DFT results

Compound & Space group & System & Theory & Remark & Result & experiment \\
\hline
PdNi3In6 & P3m1 & - & r2SCAN & - & unit-cell parameter a 4.426 angstrom; unit cell dimension c 10.73 angstrom & - \\
scheelite-type O4VY & - & Cd_Y, site fraction 1/4 & DD-RSH-CAM & - & calculated maximum bandgap in the neighbourhood of the Fermi energy 3.658 eV; calculated energy separation between the highest filled and lowest empty states 1.178 eV; total magnetic moment per cell 1 Bohr magnetons; highest spin magnetic moment among all atomic sites 0.413 Bohr magnetons & undoped O4VY (I41/amd): band gap 3.5 eV (host of activated phosphor) \\
InGa5Sb6 & R3 & neutral Sb interstitial, 24-atom cell, from the pure elements & PET-MAD-S 1.6 (machine-learned potential) & - & E_f 2.89 eV & - \\
LaBiO4 & C2/c & (001) surface, 10.3 Å film & BLYP & - & CBM depth below vacuum 4.58 eV & - \\
Fe2Ir5Ni2 & C2/m & (001) surface, 11.1 Å film & LDA & not the ground state & magnetic moment 0.65 μB/atom & - \\
CaMg5La4 & P4/mmm & - & PBEsol & - & mean atomic volume 30.0 Å³/atom & - \\
orthorhombic CuO2Sr & - & - & LDA & - & density of states N(E) averaged over approximately E_F ± 0.4 eV 0.178 states/eV per atom & - \\
Ta3Nb3Pt2 & R32 & - & HSE06 & doubtful: it includes the strain energy of another functional's geometry & formation energy from the elements -0.52 eV per atom & - \\
BaIn4Ga3 & P4/mmm & neutral Ga-on-In antisite, 32-atom cell & PBEsol & - & density of states N(E) averaged over approximately E_F ± 0.4 eV 0.338 states/eV per atom & - \\
CuScSrTe3(110) & Cmcm & thickness t = 12.1 Å & r2SCAN & - & CBM depth below vacuum 3.67 eV & - \\
Au2Ca2Zn(100) & P4/mbm & thickness t = 7.3 Å & HSE06 & doubtful & density of states N(E) averaged over approximately E_F ± 0.2 eV 0.453 states/eV per atom & - \\
AgAl12Cu3 & Fmmm & - & vdW-DF-cx & - & density of states N(E) averaged over approximately E_F ± 0.4 eV 0.286 states/eV per atom & - \\